DFT results

alpha-quartz SiO2 [No. 154], C substituting for O adjacent to Mg substituting for Si, charge -1, spin 1/2, about C1 symmetry, nucleus: Mg with 3 O at 1.85 to 2.41 Å and 1 C at 2.06 Å, part of the defect, 2.06 Å from the atom with the most spin by PBEsol on HSE06 geometries => C_Q(²⁵Mg) 24.0 MHz, spin density integrated over the atom's Voronoi cell 0.006 electrons
unsupported (112) nanosheet comprising 3 cationic layers of t-ZrO2 (P42/nmc), hkl relative to a 3.6 Å × 3.6 Å × 5.2 Å cell, unpassivated, symmetry enforced by r²SCAN+rVV10 (remark: not checked against measurements; keeps its phase only while its symmetry is held; the k-mesh can miss a band edge) => average ionization potential of the two surfaces 5.93 eV, electron affinity χ (two-surface average) 2.16 eV, calculated E_g (counting any surface states) 3.77 eV
CuZr2S4 [Fd-3m], r2SCAN structure by r²SCAN + Boltzmann transport with a constant relaxation time (remark: this method missed its lab check on Hall coefficients for a constant mean free path) => low-field Hall coefficient R_0 at T = 295 K -6.47 ×10⁻¹⁰ m³/C
Cu [No. 225], F–vacancy complex, nearest neighbors of F: 12 Cu by r²SCAN+rVV10 on rescaled r²SCAN geometries (remark: not checked against measurements) => binding energy E_b between the vacancy and the F interstitial (zero-point vibrations omitted, positive if binding is favourable) 2.23 eV
an interstitial O2 molecule in amorphous InGaZnO4 (cooled at 3 K/ps), Fermi level at the conduction band minimum, against O2 gas by DD-PBE0 (remark: a learned potential made the glass; not checked against measurements, and a related check on crystals missed; without dispersion) => standard deviation of the energy of formation at charge 0 across sites neighbouring voids 0.21 eV, standard deviation of the energy of formation at charge -1 across sites neighbouring voids 0.21 eV, standard deviation of the energy of formation at charge -2 across sites neighbouring voids 0.31 eV
non-crystalline In–Ga–Zn oxide with [In]:[Ga]:[Zn] = 4:2:3, mean spectrum of 8 random O atoms, undefected host, quenched structure no. 2, broadening width 1 eV, energies corrected to reproduce the experimental peak in ZnO by r²SCAN with a full core hole (remark: not checked against measurements; a learned potential made the glass) => cross-section at the top of the only O K-edge NEXAFS peak 0.81 Mb
clean Mo(110), surface Mo atom (bonded to 10 Mo, and to 2 C and W of the adsorbate; 0.1 Å above the adsorbate-free surface's top heavy atom) beside the adsorbed product of the step W(CO)6 → W(CO)5* + CO*, surface coverage 0.89 nm⁻² by r²SCAN on r²SCAN+rVV10 geometries (remark: the product may have lower forms) => ground-state QTAIM charge of Mo 0.48 e, final-state Bader charge of Mo, including the core-hole charge -0.01 e
diamond-cubic Ge [Fd-3m], Mo on Ge's site, neutral, 2 unpaired electrons by r²SCAN + T-matrix and Boltzmann transport (remark: this method missed its lab check; leaves out scattering by the defect's spin or reorientation) => defect concentration at which κ_latt(300 K) is 10% below its defect-free value 1.5e+19 cm^-3, defect concentration at which κ_latt(300 K) is 50% below its defect-free value 3.2e+20 cm^-3
PtGe2 [No. 58], at the r2SCAN equilibrium geometry, lattice constants ordered c < a < b by r²SCAN with spin–orbit coupling => areal ballistic conductance for transport normal to the (001) plane 0.374 ×10¹⁵ S/m², areal ballistic conductance for transport normal to the (100) plane 0.344 ×10¹⁵ S/m², areal ballistic conductance for transport normal to the (010) plane 0.440 ×10¹⁵ S/m², areal ballistic conductance for transport normal to the (110) plane 0.416 ×10¹⁵ S/m², areal ballistic conductance for transport normal to the (101) plane 0.372 ×10¹⁵ S/m², areal ballistic conductance for transport normal to the (011) plane 0.391 ×10¹⁵ S/m²
model native oxide of W: a-WO3, 4.1 OH nm⁻², reaction O-H* + MoCl5 → O-MoCl4* + HCl at a full inhibitor layer of bis(dimethylamino)dimethylsilane (bound by SiMe2(NMe2)2 + 2 H* → SiC4H13N* + C2H7N; 2.0 per nm²), less one molecule per cell,, 1.46 nm² supercell, gas pressure 10 Pa by transition-state theory on optB88-vdW//r²SCAN+rVV10 (remark: not checked against measurements; a product has no bond to the surface, and might desorb; a structure isn't fully relaxed; a surface atom is drawn up, over an unknown barrier; from a constrained structure, not a true saddle; one patch of a glass that a learned potential made; with estimated vibrations) => log10 of the site-normalized net reaction rate in s⁻¹ at 250 °C, with competing channels neglected 4.1, log10 of the site-normalized net reaction rate in s⁻¹ at 400 °C, with competing channels neglected 4.1, log10 of the site-normalized net reaction rate in s⁻¹ at 550 °C, with competing channels neglected 4.0
2×1-reconstructed Si(100) with both atoms of each dimer terminated by one H apiece, reaction [C4H9O3P]H* + MoCl5 → [C4H9O3P]MoCl4* + HCl at a full inhibitor layer of butylphosphonic acid (bound by BuPO3H2 + H* → PC4H10O3* + H2; 5.1 per nm²), less one molecule per cell,, 1.18 nm² supercell, gas pressure 10 Pa by transition-state theory on HSE06-D3(BJ)//r²SCAN+rVV10 (remark: not checked against measurements; from a constrained structure, not a true saddle; its electronic state is in doubt; the true top may be higher; with estimated vibrations) => log10 of the site-normalized net reaction rate in s⁻¹ at 250 °C, with competing channels neglected -3.1, log10 of the site-normalized net reaction rate in s⁻¹ at 400 °C, with competing channels neglected -2.4, log10 of the site-normalized net reaction rate in s⁻¹ at 550 °C, with competing channels neglected -1.9
CoSi [No. 198], Fe substituting for Co by r²SCAN (remark: it's magnetic in only some functionals) => relaxation volume in a 216-site supercell 1.2 Å³, nearest defect atom–Si distance 2.27 angstrom, Bader charge of the Fe defect atom -0.32 e, local magnetic moment of the Fe defect atom, positive when parallel to the cell's total moment 0.93 μB
the gas-phase reaction Zn(SiMe3)2 → Zn(SiMe3) + SiMe3 by PBE0-D3(BJ) => bond dissociation enthalpy (BDE) at 298 K 247.2 kJ/mol, entropy change of the reaction at 298 K and 1 bar 176 J/(mol K)
aqueous reaction Si(OCH3)3(CH2OC(O)(CH2CH2CH3)) + H2O → Si(OH)(OCH3)2(CH2OC(O)(CH2CH2CH3)) + CH3OH, undissociated species, c = 1 mol/L, pure H2O as implicit solvent only by r²SCAN-D4/SMD//B3LYP-D4 (remark: checked against only a few measurements) => Gibbs free energy of reaction at 25 °C -15.6 kJ/mol
alpha-Al2O3, P substituting for Al, charge -1, spin 1/2, about C3 symmetry, nucleus: Al with 6 O at 1.79 to 2.06 Å, 2.96 Å from the atom with the most spin, mean of 3 alike by HSE06 (remark: the isotropic part lacks core polarization) => smallest-magnitude principal component of A(²⁷Al) 2.31 MHz, ²⁷Al principal hyperfine constant A_ii (middle in magnitude) 2.83 MHz, principal ²⁷Al hyperfine coupling of largest magnitude 4.45 MHz
La2O3 [No. 164], A-type structure, in shear on (10-11) along [-12-10], other stresses relaxed by HSE06 on r²SCAN geometries (remark: the indices depend on the axes' setting, which may be turned 180° about c from the usual one; on a coarse k-mesh that may miss the band edges) => band gap at the r2SCAN maximum stress 5.00 eV
CaNi2Si [No. 194], after r2SCAN structural relaxation by r²SCAN + Boltzmann transport with a constant mean free path (remark: this method missed its lab check; the bands' parts of the mean Hall coefficient nearly cancel, so unequal scattering could change even its sign; so anisotropic that a polycrystal's value can lie far from the mean) => Hall carrier density at 295 K from the absolute value of the average Hall coefficient 8.48 ×10²² cm⁻³, μ_Hall/ℓ (T = 295 K, MFP ℓ in nm) 0.738 cm²/Vs
cluster of 6 W atoms on a single layer of 1T-HfS2, most favorable lying-down configuration by r²SCAN+rVV10 (remark: the flat form isn't level) => shortest W-W distance in the cluster 2.26 angstrom, shortest distance to a surface S atom 2.32 angstrom, net Bader charge of the cluster 2.21 e, m_s of the cluster (Hirshfeld, net) 0.2 μB, E_adh (vs. isolated cluster at its as-adsorbed geometry, positive if bound) 10.71 eV
the reaction HCHO* → CH2* + O* on Ir(111) precovered with 13.6 F per nm², 1.03 nm² cell by rev-vdW-DF2 (remark: the barrier may be too high, as the path starts above the reactants' lowest state) => d(C–O) at the transition state for the bond being cleaved 2.33 angstrom, TS imaginary mode frequency with a frozen slab (absolute value) 147 cm-1, net Bader charge of the adsorbate at the transition state -0.17 e, zero-point energy contribution to the forward activation barrier -0.07 eV
Ti(CH2)Cl3 adsorbed on Si-terminated C49-TiSi2(021) (axes a < c < b) by RPBE//rev-vdW-DF2 (remark: the same calculation in rev-vdW-DF2 missed its lab check) => E_form using solid Ti and CH4, HCl and H2 gases as references -2.71 eV
non-crystalline In–Ga–Zn oxide with [In]:[Ga]:[Zn] = 1:2:1, Ga atom (bonded to 4 O; 3.63 Å from the defect) at interstitial H (charge -1; as H on metal; nearest metals Zn at 1.5 Å, Ga at 2.1 Å, In at 3.3 Å, Zn at 3.4 Å and Ga at 3.5 Å) by r²SCAN (remark: such values missed their lab check; a learned potential made the glass; usually not the lowest form at this charge; includes a lasting rearrangement of the glass) => ⁷¹Ga NMR quadrupolar coupling parameter C_Q 15.8 MHz, η (EFG) 0.73
short-circuited VN(111)/Pca2_1-Hf0.5Zr0.5O2(001)/VN(111) heterostructure with each electrode terminated by its V plane, single-domain ordered-alloy slab with 8 cation planes, rock-salt-structured VN strained to match it, abrupt contacts, P = 0 for cubic fluorite by r²SCAN+rVV10 (remark: not checked against measurements) => out-of-plane internal field E_int in the film (positive if parallel to the polarization) 1.8 MV/cm
CaCu2Si2 [No. 139], after r2SCAN structural relaxation by GGA-PBEsol => mean Fermi velocity v_F 8.48 ×10⁵ m/s
dissociation of adsorbed CH3CH(CH3)OH into adsorbed CH3CH(CH2)OH and H on Rh(111) by r²SCAN+rVV10//rev-vdW-DF2 (remark: the same calculation in rev-vdW-DF2 missed its lab check; the slab's lower magnetic state isn't used) => intrinsic activation energy of the surface step, from the adsorbed reactant 0.63 eV, transition-state energy relative to the gas-phase reactant -0.40 eV
W [No. 229], single-crystalline, (001) top surface, in-plane current with I ⟂ [100], specularity parameter p = 0 at all surfaces by r²SCAN + a Boltzmann size-effect model (remark: not checked against measurements) => square-wire resistivity at 295 K and 5 nm linewidth 24.6 micro-ohm cm, square-wire resistivity at 295 K and 10 nm linewidth 15.2 micro-ohm cm, square-wire resistivity at 295 K and 20 nm linewidth 10.1 micro-ohm cm
gas-phase dissociation SiMe3(OtBu)⁺ → SiMe2(OtBu) + CH3⁺ by ωB97M-V//ωB97X-D3(BJ) (remark: not checked against measurements) => fragmentation energy at 0 K 4.78 eV
CuAl [No. 12], randomly distributed Cu vacancies, concentration 6% on the copper sublattice, 3.0 per 100 sites overall by GGA-PBEsol => N(E_F) 0.23 states/(eV atom)
aqueous oxidation of the Si-Si bond of SiH2(SiH3)-SiH3 (a cluster model of silicon) by H2O2 with H3O⁺, 3 extra waters included explicitly, relative to the preassociated etchant at 1 M, single-step oxidation path by ωB97M-V/SMD//B3LYP-D4 (remark: this method missed its lab check) => complexation free energy at 25 °C (reactant complex minus separated reactants) 23.0 kJ/mol, product-complex free energy at 25 °C, referenced to the free reactants -472.6 kJ/mol
unpassivated GaN(10-10) surface, etch step (*N)2(*NCl)GaCl → the surface without it + GaCl(g) (GaCl leaving; once the site has reacted with 1 Cl2), in-plane cell area of 0.99 nm² by r²SCAN+rVV10 (remark: it's only for a move to another site; the saddle may be that of another motion) => Ga-N distance at the transition state (a bond that the reaction breaks, shortest of 3) 2.62 Å, Ga-N distance at the transition state (a bond that the reaction breaks, longest of 3) 5.00 Å
NiAl (CsCl prototype), Σ5 (310)[001] symmetric tilt GB, Ta on Ni site, solute on the roomiest Ni site, 0.78 nm² of boundary per solute atom by r²SCAN (remark: not checked against measurements) => solute segregation energy, referenced to a substitutional site in bulk NiAl (negative values favour segregation) -2.23 eV
clean RuAl(110) slab, surface Ru atom (bonded to 6 Al and 4 Ru, and to N of the adsorbate; 0.3 Å above the adsorbate-free surface's top heavy atom; one of 2 alike) beside intact adsorbed Ti(NMe2)4, surface coverage 1.00 nm⁻² by PBEsol ΔSCF on r²SCAN+rVV10 geometries (remark: its lab check passed, but had no case like this; its calibration, in a metal, may not carry over) => binding energy of the Ru 3d5/2 photoemission line (zero at the Fermi level, calibrated using one measured line) 279.00 eV
HCHO adsorbed on Ni(111) by detailed balance with unit sticking on rev-vdW-DF2 (remark: this method missed its lab check on binding energies) => lg(k_des/s⁻¹) at T = 200 °C 7.0, lg(k_des/s⁻¹) at T = 300 °C 8.7, lg(k_des/s⁻¹) at T = 400 °C 9.9